Zr3NbS8 (R-3m, no. 166) was studied in r2SCAN+rVV10, where its computed bandgap equals 0.0 eV.
Within HSE12s, the (010) surface of Hf3TaNb2C6 (C2/m) (4.8 Å film) is found to have a computed bandgap of 0.0 eV.
CsRbPb2Bi2(010) surface (Imm2, no. 44) (14.0 Å thick layer) was studied in HSE06 hybrid DFT, where its computed bandgap equals 1.0 eV.
Within HSE06 hybrid DFT, Sc3PdNi2 (P4/mmm, no. 123) is found to have a computed bandgap of 0.0 eV.
Within HSE06 hybrid DFT, the (11-20) surface of MgSc4PdCu2 (R-3m) (7.0 Å film) is found to have a computed bandgap of 0.0 eV.
La4BBrCl4(100) surface (C2/m, no. 12) (8.6 Å thick layer) was studied in HSE06 hybrid DFT, where its computed bandgap equals 0.0 eV.
The (111) surface of RhNi3 (Pm-3m) (4.1 Å film) was studied in HSEsol, where its computed bandgap equals 0.0 eV.
Within HISS, TlHBr2(100) surface (I4/mcm, no. 140) (11.0 Å thick layer) is found to have a computed bandgap of 3.9 eV.